First-principles data

Compound  Space group  Case  measured  Method  Remark  Result
tetranickel nitride  P-43m, #215  -  -  DFT (PBE)  -  N(E) within ~0.2 eV of E_F 0.889 states/eV per atom
dicobalt silicide  P-62m, #189  P = 5 GPa  -  DFT (r2SCAN)  -  N(E) within ~0.2 eV of E_F 0.200 states/eV per atom; spin polarisation of the electronic states near the Fermi level 3.89 %; maximum spin magnetic moment on a single atom 1.384 μ_B
δ-titanium hydride  -  uniaxial ε_[111] = +2.4%, ε_⊥ = 0  -  SCAN  -  N(E) within ~0.2 eV of E_F 0.509 states/eV per atom; mean Fermi speed 1.927 10⁵ m/s; E(ε) − E(0) 0.362 meV/atom; axial stress under uniaxial loading (tensile positive) 2.340 GPa
CoCd2TeO6  Fm-3m, #225  -  -  DFT (PBEsol)  -  N(E) within ~0.2 eV of E_F 0.601 states/eV per atom; spin polarisation of the electronic states near the Fermi level -90.54 %; maximum spin magnetic moment on a single atom 2.591 μ_B
B1 indium nitride  -  ε_biax = +2.4% in the (001) plane  -  RPBE  doubtful  N(E) within ~0.2 eV of E_F 0.038 states/eV per atom
Ag2B  P4_2/mnm, #136  -  -  DFT (PBEsol)  -  N(E) within ~0.2 eV of E_F 0.366 states/eV per atom
NbSnS2Se2  P-6m2  -  -  DFT (LDA)  -  N(E) within ~0.2 eV of E_F 0.491 states/eV per atom
L12 Pd3Fe  Pm-3m  -  ordered moment 2.73 μB (AuCu3 type, for Fe, literature value, atomic order possibly incomplete)  DFT (r2SCAN)  -  N(E) within ~0.2 eV of E_F 0.606 states/eV per atom; mean Fermi speed 3.643 10⁵ m/s; spin polarisation of the electronic states near the Fermi level -51.09 %; maximum spin magnetic moment on a single atom 3.515 μ_B
NbRu  P4/mmm, #123  P = 6 GPa  -  DFT (PBE)  -  N(E) within ~0.2 eV of E_F 1.170 states/eV per atom; mean Fermi speed 4.615 10⁵ m/s
Ge7C  Cm, #8  -  -  AM05  -  N(E) within ~0.2 eV of E_F 0.075 states/eV per atom
Pt3Pb2TeS  R3m  -1.5% biaxial strain in the (0001) plane  -  DFT (PBE)  -  N(E) within ~0.2 eV of E_F 0.293 states/eV per atom; E(ε) − E(0) 1.341 meV/atom; direction-averaged in-plane stress σ_ip (positive for tension) -0.590 GPa
HfTiIr2Si4  Pm, #6  ε_[010] = -2%, uniaxial  -  SCAN  -  N(E) within ~0.2 eV of E_F 0.499 states/eV per atom
TaNb2VC2  Cm, #8  ε_[100] = +1.2%, uniaxial  -  DFT (PBEsol)  -  N(E) within ~0.2 eV of E_F 0.405 states/eV per atom
HfZr2Nb2N5  Cm, #8  -  -  DFT (PBEsol)  -  N(E) within ~0.2 eV of E_F 0.315 states/eV per atom
W3Ge2Si4  I4/mmm, #139  ε_biax = +0.75% in the (001) plane  -  DFT (LDA)  -  N(E) within ~0.2 eV of E_F 0.148 states/eV per atom
NaLaRu2O6  Amm2, #38  ε_biax = +1% in the (001) plane  -  DFT (PBE)  -  N(E) within ~0.2 eV of E_F 0.541 states/eV per atom; spin polarisation of the electronic states near the Fermi level -2.56 %; maximum spin magnetic moment on a single atom 0.458 μ_B; E(ε) − E(0) 2.187 meV/atom; direction-averaged in-plane stress σ_ip (positive for tension) 3.088 GPa
NiFI  -  sheet  -  DFT (PBE)  -  N(E) within ~0.2 eV of E_F 0.361 states/eV per atom; spin polarisation of the electronic states near the Fermi level -31.74 %; maximum spin magnetic moment on a single atom 1.345 μ_B
YAuH2O4  Pm, #6  -  -  DFT (r2SCAN)  -  N(E) within ~0.2 eV of E_F 0.298 states/eV per atom
hexagonal nickel nitride  -  -  -  DFT (r2SCAN)  -  N(E) within ~0.2 eV of E_F 0.529 states/eV per atom
RuRh2CoAl4  P4mm, #99  -  -  DFT (PBEsol)  -  N(E) within ~0.2 eV of E_F 0.303 states/eV per atom
GeAs2S2Te2  I-4m2, #119  -  -  DFT (PBE)  -  N(E) within ~0.2 eV of E_F 0.535 states/eV per atom
InGaSbBr  P3m1  -  -  DFT (LDA)  -  N(E) within ~0.2 eV of E_F 0.258 states/eV per atom
zinc germanium nitride  Ima2, #46  -  -  DFT (PBEsol)  -  N(E) within ~0.2 eV of E_F 0.096 states/eV per atom
cobalt aluminide  Pmm2, #25  initial structure: Pm  -  DFT (LDA)  -  N(E) within ~0.2 eV of E_F 0.957 states/eV per atom; spin polarisation of the electronic states near the Fermi level -42.79 %; maximum spin magnetic moment on a single atom 1.061 μ_B